{"compound": "F-terminated Si(100)-(2×1) (one F per dimer atom)", "system": "one impact of a neutral 15 eV Ar atom, incident along the normal, aimed at a point 0.1 Å from the highest Si atom, on a line that passes 0.59 Å from F 1.5 Å above the top and 0.10 Å from Si at the top, slab at 0 K", "method": "RPBE on r2SCAN geometries", "remark": "not checked against measurements; one trajectory, not a mean", "E(relaxed slab) + E(departed species at rest) − E(initial slab) − E(free projectile) [eV]": 2.78}